Ag-Al compound AgAl$_{5}$ in C2/m, lattice parameters set to NiAl$_{5}$ values by DFT-PBEsol → bulk resistivity at room temperature 4.7 μΩ cm
magnesium scandium selenide (MgScSe$_{2}$) in P4/mmm by DFT-PBEsol (remark: doubtful) → bulk resistivity at room temperature 29.8 μΩ cm
Sc-Zn compound ScZn$_{2}$ in Fd$\bar{3}$m by DFT-r2SCAN → bulk resistivity at room temperature 26.6 μΩ cm
copper selenide (Cu$_{3}$Se$_{2}$) in R32, lattice parameters set to Pd$_{3}$Se$_{2}$ values by DFT-PBEsol (remark: doubtful) → bulk resistivity at room temperature 210.7 μΩ cm
La-Rh-Al compound La$_{2}$Rh$_{3}$Al in R$\bar{3}$m by DFT-PBEsol → bulk resistivity at room temperature 27.5 μΩ cm
Pd-Cu-In compound Pd$_{2}$CuIn in P4/mmm by DFT-PBEsol → bulk resistivity at room temperature 6.8 μΩ cm
Sc-Rh-Al-Sn compound Sc$_{3}$RhAl$_{3}$Sn$_{2}$ in P$\bar{6}$2m by DFT-r2SCAN → bulk resistivity at room temperature 33.1 μΩ cm
Mg-Zr-Rh compound MgZr$_{2}$Rh$_{3}$ in P4/mmm, lattice parameters set to MgTi$_{2}$Rh$_{3}$ values by DFT-r2SCAN → bulk resistivity at room temperature 36.0 μΩ cm